{"formula": "Sb-doped InP (F-43m, 6.25% of P sites substituted, 1.2×10²¹ cm⁻³)", "case": "dopants: neutral and periodic, lattice: undoped r2SCAN+rVV10, site symmetry: -43m", "xc": "r2SCAN meta-GGA", "remark": "not checked against measurements", "mean bond distance between the antimony atom and its first neighbours [angstrom]": 2.738, "Sb offset from the regular lattice position [angstrom]": 0.00, "mean NN distance d_NN of the replaced atom (undoped host) [angstrom]": 2.549}